Calculated properties

orthorhombic SnSiGe2 [Pmm2, #25], -0.8% axial strain in the [100] direction by r²SCAN -> atomic volume 25 Å³/atom
K3HCl2 [P-3m1] by r²SCAN -> atomic volume 29 Å³/atom